First-principles data

## CrSe3 [P2_1/m]
r2SCAN+rVV10 results
Curie–Weiss temperature: 229 K

## Y3RuAg2 [P4/mmm]
DFT-r2SCAN results
reflectance (λ = 450 nm): 38 %
reflectance (λ = 550 nm): 51 %
reflectance (λ = 633 nm): 52 %
reflectance (λ = 650 nm): 52 %

## SrPtSi [P213]
DFT-r2SCAN results
electric field gradient (EFG) Vzz at strontium nuclei: -1.35 ×10²¹ V/m²
Sr-site field-gradient asymmetry parameter: 0.00
magnitude of the Sr quadrupole coupling constant: 9.92 MHz
highest nuclear quadrupole resonance frequency of strontium: 1.65 MHz
electric field gradient (EFG) Vzz at silicon nuclei: 4.10 ×10²¹ V/m²
Si-site field-gradient asymmetry parameter: 0.00

## Rh2Se [Cmcm]
r2SCAN+rVV10 results
occupation n_4d per Rh atom: 8.1
occupied Rh 4d band centre relative to EF: -2.91 eV
occupation n_4p per Se atom: 4.1
occupied Se 4p band centre relative to EF: -4.49 eV

## Tl2ICl [R3m]
r2SCAN+rVV10 shifted to the HSE06 gap results
photon energy hν at the 1 per micron onset of direct absorption: 3.15 eV
calculated absorption edge offset above Eg: 0.43 eV
photon energy hν at the 10 per micron onset of direct absorption: 3.54 eV
direct absorption coefficient at 589 nm: 0.00 per μm
maximum theoretical PV efficiency for a 0.5-micrometer-thick absorber (direct absorption only): 3.9 %

## Sc4PSe3 [I4/mmm]
DFT-r2SCAN results
average QTAIM atomic volume of Sc: 11.2 Å^3
average QTAIM atomic volume of P: 28.6 Å^3
average QTAIM atomic volume of Se: 28.8 Å^3

## Cs2NbI2Br4 [I4/mmm]
r2SCAN+rVV10 results
first-neighbor distance r(Nb–Br): 2.58 angstrom
first-neighbor distance r(Nb–I): 2.82 angstrom
first-neighbor distance r(Cs–Br): 3.89 angstrom

## In2TeS2 [I4_1md]
r2SCAN+rVV10 shifted to the HSE06 gap results
calculated absorption edge offset above Eg: 0.05 eV
photon energy hν at the 10 per micron onset of direct absorption: 3.26 eV
direct absorption coefficient at 589 nm: 0.00 per μm
maximum theoretical PV efficiency for a 0.5-micrometer-thick absorber (direct absorption only): 10.9 %

## Zr4C2Se [R-3m]
DFT-r2SCAN results
average QTAIM atomic volume of Zr: 16.1 Å^3
average QTAIM atomic volume of C: 15.3 Å^3
average QTAIM atomic volume of Se: 23.8 Å^3

## EuEr2S4 [Pnma]
DFT-r2SCAN results
stiffness matrix element C11: 94.0 GPa
stiffness matrix element C12: 36.1 GPa
stiffness matrix element C13: 38.5 GPa
stiffness matrix element C22: 139 GPa
stiffness matrix element C23: 46.0 GPa
stiffness matrix element C33: 130 GPa

## Mg2Al3MoS8 [R-3m]
DFT-r2SCAN results
occupation n_3p per Al atom: 1.7
occupation n_4d per Mo atom: 4.8
normalized first moment of the occupied Mo 4d projected density of states about the VBM: -1.93 eV
occupation n_3p per S atom: 4.9
normalized first moment of the occupied S 3p projected density of states about the VBM: -2.86 eV

## Rb2LiScF6 [Fm-3m]
r2SCAN + spin-orbit coupling results
spin splitting of the valence band: 0.00 meV
valence-band spin-splitting coefficient α: 0.00 eV Å
conduction-band spin-orbit splitting ΔSO: 0.024 eV
energy separation of the spin-split conduction bands: 0.00 meV
conduction-band spin-splitting constant α: 0.00 eV Å

## Sc5ZnIn4 [P4/mmm]
DFT-r2SCAN results
rigidity modulus: 32.3 GPa
Young's modulus of elasticity: 84.6 GPa
Poisson ratio: 0.31
D_calc: 5.77 g cm⁻³
bulk modulus: 73.6 GPa
elastic anisotropy (universal index): 5.3

## RbBaMnS4 [P2_1/m]
r2SCAN+rVV10 results
local magnetic moment on Mn: 1.85 μB

## C4H9CdCl3N2O [P21/c]
r2SCAN+rVV10 results
stiffness matrix element C11: 30.7 GPa
stiffness matrix element C12: 14.0 GPa
stiffness matrix element C13: 8.1 GPa
stiffness matrix element C22: 18.9 GPa
stiffness matrix element C23: 8.4 GPa
stiffness matrix element C33: 32.2 GPa

## MgGaSn2 [P4/mmm]
DFT-r2SCAN results
ρλ along the worst axis: 11.2 ×10⁻¹⁶ Ω m²